First-principles data

- Si(GeH3)3-GeH3 + CH3C(O)OOH reaction in water (Si-Ge bond oxidation, cluster model of SiGe), etchant conc. 1 M, single-step oxidation, 3 added explicit H₂O: PBE0-D3(BJ)/SMD//B3LYP-D4 (remark: this method missed its lab check) ΔG(separated reactants → reactant complex) at 25 °C 19.2 kJ mol⁻¹, Gibbs energy of the transition state relative to the separated reactants (Si-O forms, Ge-O forms, Si-Ge breaks, O-O breaks and H transfer, 25 °C) 118.4 kJ/mol, Gibbs free energy change from the separated reactants to the product complex at 25 °C -359.6 kJ mol⁻¹
- dissociation of adsorbed CHNCH into adsorbed HCN and CH on the Si-terminated CoSi2(111) surface: RPBE//rev-vdW-DF2 (remark: not checked against measurements) reaction energy E_rxn, non-interacting separate adsorbates 0.55 eV
- amorphous Ga-Zn-O with Ga:Zn = 1:5, O atom (neighbours Ga at 1.91 Å (which has 4 O), Zn at 1.92 Å (4 O), Zn at 1.97 Å (3 O), Zn at 2.06 Å (3 O); 2.77 Å from the defect) at an O vacancy (charge 0; the missing O was bonded to 4 Zn; nearest metals Zn at 1.6 Å, Zn at 1.7 Å, Zn at 1.7 Å, Zn at 1.9 Å and Zn at 3.7 Å): LAK on r2SCAN geometries (remark: such values missed their lab check; a learned potential made the glass) ¹⁷O C_Q -3.42 MHz, quadrupolar asymmetry parameter η_Q 0.50
- the gas-phase reaction NiBr2 + SiH4 → NiHBr + SiH3Br: transition-state theory on r2SCAN-D4//PBE0-D3(BJ) (remark: not checked against measurements; the saddle lies below the separated products; the program warned about an electronic state; oxidative addition wasn't searched) log10 of the pseudo-first-order rate constant in s⁻¹ at 100 Pa of co-reactant and 200 °C -1.4, log10 of the pseudo-first-order rate constant in s⁻¹ at 100 Pa of co-reactant and 300 °C -0.4, log10 of the pseudo-first-order rate constant in s⁻¹ at 100 Pa of co-reactant and 400 °C 0.4
- an NbOI2-type monolayer of NbOI2, at +2% strain along the metal-oxygen chain axis with the other axis held, uniform polarization reversal at fixed lattice: DFT-PBEsol (remark: not checked against measurements) switching barrier 31.75 meV per 8-atom cell
- Al(N(CH3)2)2(EtCp) adsorbed on Al/Ni-terminated NiAl(110): rev-vdW-DF2 closest Al(ads)–Ni(surf) contact 2.40 Å, shortest Al(adsorbate)–Al(surface) bond length 2.83 Å, closest N(ads)–Al(surf) contact 2.06 Å, maximum C–C bond distance in the adsorbate 1.52 Å, intramolecular Al–C bond length of the adsorbed species 2.06 Å, intramolecular Al–N bond length of the adsorbed species 1.99 Å
- aqueous [La(H2O)9]³⁺, tricapped trigonal prismatic, singlet: ωB97M-V/SMD//B3LYP-D4 with no outer waters IAO net charge q(La) 1.75 e, average IAO charge per water ligand 0.14 e, maximum hydrogen IAO charge 0.426 e
- natively oxidised tungsten (modelled by amorphous WO3 with 4.1 OH per square nanometre) against amorphous SiO2 with 4.1 OH per square nanometre, initial uptake of MoOCl4 with no inhibitor, P_prec = 10 Pa: transition-state theory on rev-vdW-DF2//r2SCAN+rVV10 (no better than guessing on published processes) (remark: this method missed its lab check on sticking probabilities; first steps on ideal surfaces, not a film's selectivity; one patch of a glass that a learned potential made; the slab has a lower form; this approach missed its lab check on selectivity; uptake on oxidised W may be too low) decimal log of the ratio of uptake rates on oxidized W and on SiO2 at 250 °C -1.4, decimal log of the ratio of uptake rates on oxidized W and on SiO2 at 400 °C -0.9, decimal log of the ratio of uptake rates on oxidized W and on SiO2 at 550 °C -0.5
- Rh(211) surface reaction CF3COCHCOCF3(ad) → CF3C(O)CC(CF3)O(ad) + H(ad), hfac: hexafluoroacetylacetonate: RPBE//rev-vdW-DF2 (remark: not checked against measurements) reaction energy E_rxn, non-interacting separate adsorbates 0.56 eV
- ScF3(100), fivefold site, reaction Sc(CH3)2* + F* → Sc vacancy + ScF(CH3)2(g) at a top Sc atom (originally bonded to 5 F), A = 1.62 nm² per surface cell: HSE06-D3(BJ)//r2SCAN+rVV10 (remark: not checked against measurements; the vacancy's form may be peculiar to r2SCAN+rVV10) energy cost of releasing the etch product from the surface into the gas phase 4.89 eV
- CH(ads) on Mo(111), lateral cell area: 1.2 nm²: optB88-vdW//rev-vdW-DF2 (remark: at best metastable in rev-vdW-DF2; lies above a mixture of thinner and denser layers in rev-vdW-DF2) E_f per adsorbate at 6.7 nm⁻² (average, referenced to CH4(g) and H2(g)) 0.60 eV
- CH3 on CH-precovered Ru(0001) (13.8 CH/nm²), lateral cell area: 1.02 nm²: rev-vdW-DF2 adsorbate net charge from Bader charge analysis -0.18 e, Δφ on adsorption 0.03 eV, wavenumber of the stiffest harmonic adsorbate mode 3101 cm-1
- pristine (-111) facet of m-ZrO2, surface Zr atom (bonded to 7 O, and to Cl of the adsorbate; 1.4 Å below the adsorbate-free surface's top heavy atom) beside the adsorbed product of the step HfCl3* → HfCl2* + Cl* (earlier: HfCl4 dissociates at its bond to Cl), adsorbed at a surface density of 0.75 × 10¹⁴ per cm²: r2SCAN ΔSCF on r2SCAN+rVV10 geometries (remark: its lab check passed, but had no case like this; its calibration, in a metal, may not carry over; the product may have lower forms; less sure for a transition metal in a compound) Zr 3d5/2 XPS peak position on a binding-energy scale zeroed at the adsorbate-free surface's vacuum level and calibrated with one measured line 186.72 eV
- α-cristobalite SiO2(101) surface with 4.9 NH2 groups per nm², reaction aniline → NHPh* + H* (by N-H scission, opening one of the surface's Si-O bonds), slab cell with a surface area of 1.63 nm²: rev-vdW-DF2//r2SCAN+rVV10 (remark: not checked against measurements; the slab has a lower form; the surface is metastable, as it has a lower form) energy of the adsorbed products relative to the separated reactants 0.83 eV
- InSb (F-43m), antiphase boundary on (112), after sliding sideways from the ideal structure, mean of two inequivalent boundaries: LDA on r2SCAN geometries (remark: not checked against measurements; the two boundaries charge each other, so it depends on their spacing) fault energy per unit area 282 mJ/m²
- GaN in the layered hexagonal phase, with the layers constrained to be flat, on a wurtzite-phase (0001) template at 0% epitaxial strain: r2SCAN+rVV10 (remark: not checked against measurements) cell length a 3.177 Å, unit-cell parameter c 5.052 Å
- 0.463 at.% Bi-substituted Si (Fd-3m, impurity density 2.3×10²⁰ cm⁻³), periodically repeated neutral dopants, lattice constants fixed at the undoped r2SCAN values: DFT-r2SCAN (remark: not checked against measurements) theoretical bandgap shift caused solely by the dopants' lattice strain 0.005 eV
- Ta3B4 (Immm), r2SCAN structure, axes a < b < c: LAK areal ballistic conductance for transport normal to the (001) plane 0.607 ×10¹⁵ S/m², areal ballistic conductance for transport normal to the (100) plane 0.794 ×10¹⁵ S/m², areal ballistic conductance for transport normal to the (010) plane 0.702 ×10¹⁵ S/m², areal ballistic conductance for transport normal to the (110) plane 0.715 ×10¹⁵ S/m², areal ballistic conductance for transport normal to the (101) plane 0.787 ×10¹⁵ S/m², areal ballistic conductance for transport normal to the (011) plane 0.698 ×10¹⁵ S/m²
- Al1 Sc1 (#221), Al interstitial, Al-Al dumbbell on the Al site, approximately along ⟨1-10⟩: RPBE + dilute-defect thermodynamics (remark: not checked against measurements) E_f^eff (300 °C, stoichiometric) 2.93 eV, Arrhenius formation energy at 300 °C in Al-rich material (0.2 at.% excess Al) 2.41 eV, Arrhenius formation energy at 300 °C in Sc-rich material (0.2 at.% excess Sc) 3.28 eV
- C54 TiSi2(001) roughened by 0.25 monolayer of its own atoms on random lattice sites, mean of 2 samples, 157 Å² surface cell, with a the shortest axis and c the longest: LAK + Boltzmann transport (remark: the same calculation in r2SCAN missed its lab check on pure metals; the bare face reconstructs in this cell; a lower electronic state was found but not used) surface diffuseness 1 − p (0 = fully specular) 0.727, one surface's contribution to (ρ − ρ_0)d in a thick film, averaged over all current directions 11.89 μΩ cm nm, thickness-normalized surface resistivity contribution, Δρ·t per surface, thick film, [100] current direction 12.91 μΩ cm nm, thickness-normalized surface resistivity contribution, Δρ·t per surface, thick film, [010] current direction 10.86 μΩ cm nm
- amorphous In-Ga-Zn oxide (In:Ga:Zn = 1:3:2), O atom (of a hydroxyl; neighbours Ga at 1.90 Å (which has 4 O), Ga at 1.96 Å (4 O); H at 0.995 Å; 0.99 Å from the defect) at an O vacancy holding two H (charge +2; as one H on metal and a hydroxyl; the missing O was bonded to 2 In and 1 Ga; nearest metals Ga at 1.9 Å, In at 2.1 Å, In at 2.2 Å, Ga at 3.2 Å and Ga at 3.2 Å): HSE06 ΔSCF on r2SCAN geometries (remark: a learned potential made the glass; without the cell's charged background, about 0.2 eV higher per unit of positive charge) ΔE_B(O 1s) with respect to the pristine-film O average 1.48 eV
- dissociation of adsorbed PF3 into adsorbed PF2 and F on the Co/Si-terminated CoSi(100) surface: harmonic transition-state theory on r2SCAN+rVV10//rev-vdW-DF2 (remark: the same calculation in rev-vdW-DF2 missed its lab check on barriers; the slab's lower magnetic state isn't used) log₁₀ of the forward rate constant k_f (s⁻¹) at 200 °C 3.3, log₁₀ of the forward rate constant k_f (s⁻¹) at 300 °C 4.9, log₁₀ of the forward rate constant k_f (s⁻¹) at 400 °C 6.1, log10 k_b (s⁻¹ per site, unit coverages) at 300 °C 7.4, reactive sticking coefficient at 300 °C (log10) 0.0
- amorphous Al2O3 with 7.2 OH/nm², reaction C3H9Si* + H2O → C3H10OSi + H* at a full inhibitor layer of (dimethylamino)trimethylsilane (bound by SiMe3(NMe2) + H* → SiC3H9* + C2H7N; 2.7 per nm²), 1.11 nm² supercell, gas pressure 10 Pa: transition-state theory on r2SCAN+rVV10 (remark: this method missed its lab check on layers' densities and losses; a higher saddle may lie on the way; a lower path may exist; one patch of a glass that a learned potential made; the slab has a lower form; with estimated vibrations) base-10 logarithm of the per-site net rate in s⁻¹ at 150 °C, assuming no competing reactions -10.3, base-10 logarithm of the per-site net rate in s⁻¹ at 250 °C, assuming no competing reactions -8.3, base-10 logarithm of the per-site net rate in s⁻¹ at 350 °C, assuming no competing reactions -6.9, base-10 logarithm of the per-site net rate in s⁻¹ at 450 °C, assuming no competing reactions -5.8
- low-density amorphous structure of InGaZnO4 at 5.24 grams per cubic centimetre, In atom (neighbours O at 2.07, 2.09, 2.20, 2.22 and 2.32 Å; nearest metal Zn at 2.82 Å; 5.71 Å from the defect) at an O vacancy holding one H (charge 0; as H on metal; the missing O was bonded to 1 In, 1 Ga and 1 Zn; nearest metals Zn at 2.1 Å, Ga at 2.2 Å, In at 2.3 Å, Zn at 2.8 Å and In at 3.0 Å): HSE06 on r2SCAN geometries (remark: not checked against measurements; a learned potential made the glass; this method's Ga and In couplings were 30 to 70% too small in two measured radicals; the isotropic part lacks core polarization; this form is never the stable one in HSE06) A_iso(¹¹⁵In) 51.2 MHz, ¹¹⁵In HFCC (smallest-magnitude principal component) 50.6 MHz, intermediate-magnitude principal value of the ¹¹⁵In hyperfine tensor 50.8 MHz, ¹¹⁵In hyperfine coupling tensor principal component (largest in magnitude) 52.1 MHz
- Zr:HfO2, tetragonal P42/nmc, 25% cation-site substitution, dopants ordered into adjacent cation planes in turn perpendicular to the polar-phase c axis, no applied stress or strain, modeled with a Hf24Zr8O64 cell: DFT (LDA) (remark: the same calculation in r2SCAN+rVV10 missed its lab check) E − E_Pca2_1 53.9 meV per formula unit
- gas-phase dissociation BMe2(SMe) → BMe2 + SMe: PBE0-D3(BJ)//ωB97X-D3(BJ) (remark: not checked against measurements) bond dissociation energy at 0 K 4.46 eV
- amorphous In-Zn-O with In:Zn = 2:1, In atom (with a share of the trapped electrons; neighbours O at 2.21, 2.22, 2.25 and 2.36 Å; nearest metal Zn at 2.72 Å; 1.84 Å from the defect) at an O vacancy holding one H (charge -1; as H on metal; the missing O was bonded to 3 In and 1 Zn; nearest metals Zn at 1.8 Å, In at 1.8 Å, In at 2.2 Å, Zn at 2.9 Å and In at 3.2 Å): LAK ΔSCF on r2SCAN geometries (remark: not checked against measurements; a learned potential made the glass; it may ionize in a larger cell; metals trap two of the electrons, and in HSE06 such forms are almost never as stable as charge +1; without the cell's charged background, about 0.2 eV higher per unit of positive charge) ΔE_B(In 3d) with respect to the pristine-film In average -0.21 eV
- Heusler ScPd2Ga, structure optimized with r2SCAN: r2SCAN with spin–orbit coupling + Boltzmann transport with a constant mean free path (remark: the same calculation in r2SCAN missed its lab check; the lattice has imaginary phonons at 295 K in one or more functionals) Hall carrier concentration n_H at 295 K (from the magnitude of the mean R_H) 6.23 ×10²² cm⁻³, Hall mobility per nanometre of carrier mean free path (T = 295 K) 1.04 cm²/Vs
- bromine-covered germanium (111) surface, reaction H(g) + Br* → HBr(g) (abstraction by a radical) at a surface Ge atom, lateral cell area of 1.25 nm²: RPBE//r2SCAN+rVV10 (remark: r2SCAN+rVV10 missed its lab check on barriers; no saddle was found) energetic span δE, max(E_j − E_i) with state j after state i, desorption included 0.07 eV
- an isolated pair of neutral Xe and Tl atoms, lowest electronic state found, head-on collision, by centre-of-mass energy: scalar-relativistic MP2 (remark: not checked against measurements; less sure, as one determinant describes the pair poorly) classical turning point at 1000 eV 0.790 Å
- adsorbed HfCl4 on hydroxylated bixbyite-type In2O3(111), 3.4 bridging OH/nm², coverage 0.56 per nm², reacted: split into HfCl3 (on In and O) and Cl (on In), 1 Hf-Cl bond opened: rev-vdW-DF2//r2SCAN+rVV10 (remark: not checked against measurements; other products may be lower) energy change on reactive adsorption of the gas-phase molecule (negative if exothermic) -2.89 eV
- exchange reaction HF + [WO2F2(OH)(H2O)]⁻ ⇌ H2O + [WO2F3(H2O)]⁻ in aq. solution: PBE0-D3(BJ)/SMD//B3LYP-D4 with 12 explicit outer waters (remark: not checked against measurements, and ωB97M-V/SMD's mean absolute error on binding constants is 1.8 log units) log10 equilibrium constant (25 °C) 1.4